Simulation summary

[DFT-HSE06] WCs2S4 (100) (Pnma, orthorhombic), top layer CsS, then CsS2, from the bulk band edges: electron affinity = 2.65 eV
[DFT-r2SCAN] H-type La2Si2O7 (010) (P-1, triclinic), top layer a half-occupied layer of O, then O: surface energy = 0.82 J/m²
[DFT-r2SCAN] Co7NiSi16 (Fm-3m), dilute Cu solute (remark: it replaces Ni): heat of solution at saturation = 0.00 eV, change of volume = 2.5 Å³ per solute atom
[DFT-HSE06] 4H-SiC, nearest-neighbor Cl_C–V_Si pair (remark: v_Si can rearrange into a lower defect): binding energy (positive if they attract) (Cl_C(+3) + v_Si(-1) → Cl_C–v_Si(+2)) = 4.61 eV, binding energy (positive if they attract) (Cl_C(+2) + v_Si(-1) → Cl_C–v_Si(+1)) = 5.60 eV, binding energy (positive if they attract) (Cl_C(+1) + v_Si(-1) → Cl_C–v_Si(0)) = 6.28 eV, binding energy (positive if they attract) (Cl_C(+1) + v_Si(-2) → Cl_C–v_Si(-1)) = 6.79 eV
[r2SCAN+U+rVV10] Sn2MnBr6 (C2/m, monoclinic): energy above hull = 12 meV/atom, density = 4.83 g/cm³, formation energy with spin-orbit coupling = -0.954 eV/atom
[DFT-HSE06] Ni2MgO4 (110) (I4_1/a, tetragonal), top layer a half-occupied layer of Mg, then O, from the bulk band edges: electron affinity = 4.23 eV
[r2SCAN+rVV10 with HSE06 band edges] trigonal Se (P3121), O on Se's site, in the growth that favours it most: formation energy with Fermi level in mid gap = 1.01 eV
[DFT-r2SCAN] Cu2C3S3 (100) (P-1, triclinic), top layer S, then Cu: work function = 5.55 eV